Calculated properties

Formula, Space group, Case, Method, Remark, Result
Nb₂TaMo, Cmm2, -, HISS, -, electronic density of states near the Fermi level (within about 0.2 eV) 0.820 states/eV per atom; mean magnitude of the group velocity on the Fermi surface 5.508 10⁵ m/s
WC-type molybdenum monocarbide, -, +1% equibiaxial strain in (0001), DFT (LDA), -, electronic density of states near the Fermi level (within about 0.2 eV) 0.210 states/eV per atom; mean magnitude of the group velocity on the Fermi surface 5.809 10⁵ m/s; E_strained − E_unstrained 5.151 meV atom⁻¹; mean in-plane stress σ∥ (positive = tensile) 8.050 GPa
CuSi₂, P4/mmm, -, r2SCAN+SOC, -, electronic density of states near the Fermi level (within about 0.2 eV) 0.297 states/eV per atom
VMo3, Fm-3m, on the lattice of NbMo3, MS0, -, electronic density of states near the Fermi level (within about 0.2 eV) 0.560 states/eV per atom; mean magnitude of the group velocity on the Fermi surface 6.462 10⁵ m/s
Nb₅Mo₃, P4/mmm, pressurized to 6 GPa, WC, -, electronic density of states near the Fermi level (within about 0.2 eV) 0.697 states/eV per atom
Ta3In, P4/mmm, -, SCAN, -, electronic density of states near the Fermi level (within about 0.2 eV) 0.536 states/eV per atom; mean magnitude of the group velocity on the Fermi surface 3.973 10⁵ m/s
SbSO, I4/mmm, "uniaxially strained by +2% along [110], zero transverse strain", r2SCAN+D3(BJ)-ATM+SOC, -, electronic density of states near the Fermi level (within about 0.2 eV) 0.078 states/eV per atom; E_strained − E_unstrained 4.468 meV atom⁻¹; uniaxial stress σ (positive in tension) 4.079 GPa
Ag₂ZnIn, I4̄m2, -, DFT-r2SCAN, -, electronic density of states near the Fermi level (within about 0.2 eV) 0.290 states/eV per atom; mean magnitude of the group velocity on the Fermi surface 10.09 10⁵ m/s; direction-averaged ωp 7.333 eV; ab-plane unscreened plasma frequency 7.751 eV; intraband plasma frequency ωp (E ∥ c) 6.418 eV; directionally averaged resistivity–mean free path product 11.15 10⁻¹⁶ Ω m²
Y₃Rh₂Ag, P4/mmm, keeping the Sc₃Rh₂Ag lattice, TM, -, electronic density of states near the Fermi level (within about 0.2 eV) 0.575 states/eV per atom
CaInAlGe₂, P3m1, -, HSE12s+SOC, -, electronic density of states near the Fermi level (within about 0.2 eV) 0.076 states/eV per atom
Ti₃Mn, Immm, -, AM05, -, electronic density of states near the Fermi level (within about 0.2 eV) 0.929 states/eV per atom; mean magnitude of the group velocity on the Fermi surface 2.698 10⁵ m/s
germanium phosphide (GeP), R3̄m, -, LDA (VWN), -, electronic density of states near the Fermi level (within about 0.2 eV) 0.082 states/eV per atom
RbNaGa₂Si₂, P4mm, keeping the RbNaAl₂Si₂ lattice, DFT-PBEsol, doubtful, electronic density of states near the Fermi level (within about 0.2 eV) 0.141 states/eV per atom
Ta2CoAl3, R-3m, +0.5% uniaxial strain along [11-20], TM, -, electronic density of states near the Fermi level (within about 0.2 eV) 0.782 states/eV per atom; E_strained − E_unstrained 0.326 meV atom⁻¹; uniaxial stress σ (positive in tension) 1.519 GPa
RuPdSi₂, Fm3̄m, keeping the RuPdGa₂ lattice, DFT-r2SCAN, -, electronic density of states near the Fermi level (within about 0.2 eV) 0.903 states/eV per atom; mean magnitude of the group velocity on the Fermi surface 3.920 10⁵ m/s; direction-averaged ωp 6.662 eV; directionally averaged resistivity–mean free path product 6.955 10⁻¹⁶ Ω m²
In2PbBi2, C2/m, -, DFT-HSE06, doubtful, electronic density of states near the Fermi level (within about 0.2 eV) 0.340 states/eV per atom
Ir₃PtAl₄, P4/mmm, -, DFT (LDA), -, electronic density of states near the Fermi level (within about 0.2 eV) 0.196 states/eV per atom
Hg₂SSe, I4₁/amd, pressurized to 2 GPa, DFT-r2SCAN, -, electronic density of states near the Fermi level (within about 0.2 eV) 0.443 states/eV per atom
HfFe₅, F4̄3m, -, r2SCAN+rVV10, -, electronic density of states near the Fermi level (within about 0.2 eV) 0.367 states/eV per atom; spin polarization near the Fermi level -28.47 %; maximum site-projected spin moment 3.033 μ_B
YCo₂SiSb, I4mm, -, HISS, -, electronic density of states near the Fermi level (within about 0.2 eV) 0.285 states/eV per atom; spin polarization near the Fermi level -59.98 %; maximum site-projected spin moment 1.812 μ_B
HfZrVN₃, P3m1, keeping the HfZrTiN₃ lattice, HSEsol, -, electronic density of states near the Fermi level (within about 0.2 eV) 0.406 states/eV per atom
WC-type molybdenum phosphide, -, "(0001)-plane biaxial strain: +1.5%, cell clamped out of plane", MS2, -, electronic density of states near the Fermi level (within about 0.2 eV) 0.422 states/eV per atom; mean magnitude of the group velocity on the Fermi surface 5.787 10⁵ m/s; E_strained − E_unstrained 9.304 meV atom⁻¹; mean in-plane stress σ∥ (positive = tensile) 6.722 GPa
AuCd-type MoPt, -, -, HISS, -, electronic density of states near the Fermi level (within about 0.2 eV) 0.343 states/eV per atom; mean magnitude of the group velocity on the Fermi surface 6.641 10⁵ m/s
YCuZn, Cmcm, keeping the YPdZn lattice, WC, -, electronic density of states near the Fermi level (within about 0.2 eV) 0.681 states/eV per atom
Sc₂SeP, P6₃/mmc, -, r2SCAN-L, -, electronic density of states near the Fermi level (within about 0.2 eV) 0.485 states/eV per atom
VRh2Ir, P4/mmm, -, DFT-HSE06, -, electronic density of states near the Fermi level (within about 0.2 eV) 0.361 states/eV per atom; mean magnitude of the group velocity on the Fermi surface 6.571 10⁵ m/s
Cu₂Zn₃, R3̄m, -, rMS-RPBEl, -, electronic density of states near the Fermi level (within about 0.2 eV) 0.209 states/eV per atom
YCuMg₅, P4/mmm, -, r2SCAN-L, -, electronic density of states near the Fermi level (within about 0.2 eV) 0.615 states/eV per atom
BaGe2, R-3m, on the lattice of SrGe2, SCAN, -, electronic density of states near the Fermi level (within about 0.2 eV) 0.175 states/eV per atom; mean magnitude of the group velocity on the Fermi surface 4.101 10⁵ m/s
Y₂In, P6₃/mmc, +1.2% uniaxial deformation along [11̄00], DFT (LDA), -, electronic density of states near the Fermi level (within about 0.2 eV) 1.434 states/eV per atom
TaMn₄Ru, F4̄3m, -, DFT-HSE06, -, electronic density of states near the Fermi level (within about 0.2 eV) 0.465 states/eV per atom
CuInSb, P3m1, -, HSEsol+SOC, -, electronic density of states near the Fermi level (within about 0.2 eV) 0.357 states/eV per atom; mean magnitude of the group velocity on the Fermi surface 11.79 10⁵ m/s